DFT results

Within PBEsol on HSE06 geometries, Pd on Ga's site in wurtzite GaN (P63mc) (charge -1, spin 1, about Cs symmetry, nucleus: Ga with 4 N at 1.95 to 1.96 Å, 5.13 Å from the atom with the most spin) (remark: the isotropic part lacks core polarization) is found to have an isotropic ⁶⁹Ga hyperfine coupling a of 13.2 MHz and an axial ⁶⁹Ga hyperfine coupling b (A∥ = a + 2b) of 0.90 MHz.